amorphous InGaZnO4 of low density (5.53 g/cm³), O atom (bonded to 3 In and 1 Ga; 3.32 Å from the defect) at an O vacancy (charge +2; the missing O was bonded to 2 In and 1 Zn; nearest metals In at 2.2 Å, In at 2.4 Å, Zn at 2.6 Å, Zn at 3.7 Å and Zn at 3.7 Å) by LAK on r²SCAN geometries (remark: such values missed their lab check; a learned potential made the glass) -> ¹⁷O quadrupole coupling C_Q (eQV_zz/h) -2.90 MHz